Simulation summary

When a surface Si atom (bonded to 3 Si, and to C of the adsorbate; 0.3 Å below the adsorbate-free surface's top heavy atom; one of 4 alike) beside intact adsorbed benzene on bare Si(100), with buckled dimers (p(2×2)) (coverage 0.85 per nm²) is calculated with r²SCAN on r²SCAN+rVV10 geometries, the ground-state QTAIM charge of Si is 0.60 e, the Bader charge of Si with the core hole (hole charge included) is -0.83 e and the highest minus lowest initial-state Si 2p3/2 core-level shift (CLS) among like atoms is 0.17 eV.
When a surface Si atom (bonded to 3 O, and to F of the adsorbate; 1.7 Å below the adsorbate-free surface's top heavy atom) beside reacted XeF2 (split into FXe (on O) and F (on Si)) on amorphous SiO2 surface at a coverage of 4.1 OH per nm² (at a coverage of 0.69/nm²) is calculated with r²SCAN on r²SCAN+rVV10 geometries (remark: one small patch, and a learned potential made the glass; the surface is metastable, as it has a lower form; other products may be lower), the ground-state QTAIM charge of Si is 3.23 e and the Bader charge of Si with the core hole (hole charge included) is 3.51 e.